CaLaNiCu [Amm2], (010) facet, thickness t = 7.9 Å by vdW-DF-cx -> DOS within ~0.2 eV of EF 0.903 states/eV per atom
Pd2Bi [P-62m], (10-10) facet, thickness t = 6.7 Å by HSE06 -> DOS within ~0.2 eV of EF 0.412 states/eV per atom
Sc3Pd2Al3Si [P-62m], (10-10) facet, thickness t = 12.2 Å by r²SCAN -> DOS within ~0.2 eV of EF 0.472 states/eV per atom
Cr3Co, (001)-oriented film, t_film ≈ 8 Å, surface ∥ parent {110}_cubic by vdW-DF2 (remark: doubtful) -> DOS within ~0.2 eV of EF 1.263 states/eV per atom, spin polarization around the Fermi energy 25.75 %, highest spin moment of any atom 1.039 μ_B